Simulation summary

Calculations on Sr3IrN3 (P63/m) with DFT-r2SCAN yield a largest atomic moment of 0.17 μB, a magnetisation of 0.08 T, a size of the spin polarisation at Fermi level of 67 % and a lead of parallel spins over the best other order of 9 meV per magnetic atom.
With r²SCAN+rVV10, we obtain for L12 La3In (Pm-3m) (remark: the magnetic order is undecided) a largest atomic moment of 0.15 μB, a magnetisation of 0.06 T, a size of the spin polarisation at Fermi level of 15 % and a lead of parallel spins over the best other order of 0.0 meV per magnetic atom.
Calculations on La₃CoN (Pnma) with DFT-r2SCAN yield a largest atomic moment of 0.99 μB, a magnetisation of 0.00 T, a size of the spin polarisation at Fermi level of 0.0 % and a lead of parallel spins over the best other order of -22.8 meV per magnetic atom.
With r²SCAN+U, we obtain for Li2MnWO6 (R3) a largest atomic moment of 2.53 μB, a magnetisation of 0.00 T and a lead of parallel spins over the best other order of -2 meV per magnetic atom.
Calculations on CaIrH₆ (R3m) with DFT-r2SCAN (remark: the magnetic order is undecided) yield a largest atomic moment of 0.21 μB, a magnetisation of 0.13 T and a size of the spin polarisation at Fermi level of 100 %.
Calculations on Mn2AuZn (Fm-3m) with DFT-r2SCAN yield a largest atomic moment of 4.07 μB, a magnetisation of 0.00 T, a size of the spin polarisation at Fermi level of 0.0 % and a lead of parallel spins over the best other order of -17 meV per magnetic atom.
Calculations on Mg₂Zr₂Se₃S₂ (P3̄m1) with DFT-PBE yield a largest atomic moment of 0.16 μB, a magnetisation of 0.00 T, a size of the spin polarisation at Fermi level of 0.0 % and a lead of parallel spins over the best other order of -1 meV per magnetic atom.
With DFT-r2SCAN, we obtain for TiVH4 (P4/mmm) a largest atomic moment of 1.34 μB, a magnetisation of 0.49 T, a size of the spin polarisation at Fermi level of 4 % and a lead of parallel spins over the best other order of 50 meV per magnetic atom.
With r²SCAN+rVV10, we obtain for MnGe₃Te₄ (Pm) a largest atomic moment of 4.41 μB, a magnetisation of 0.00 T and a lead of parallel spins over the best other order of -42 meV per magnetic atom.
Calculations on Li₂SrNi₂P₂ (R3̄m) with DFT-r2SCAN (remark: the magnetic order is undecided) yield a largest atomic moment of 0.17 μB, a magnetisation of 0.04 T, a size of the spin polarisation at Fermi level of 41 % and a lead of parallel spins over the best other order of 2 meV per magnetic atom.
With DFT-r2SCAN, we obtain for CrP₃ (Pnma) a largest atomic moment of 2.64 μB, a magnetisation of 0.00 T, a size of the spin polarisation at Fermi level of 0.0 % and a lead of parallel spins over the best other order of -9 meV per magnetic atom.
Calculations on CaPaP₂ (Fd3̄m) with DFT-r2SCAN yield a largest atomic moment of 0.37 μB, a magnetisation of 0.06 T, a size of the spin polarisation at Fermi level of 32 % and a lead of parallel spins over the best other order of 7 meV per magnetic atom.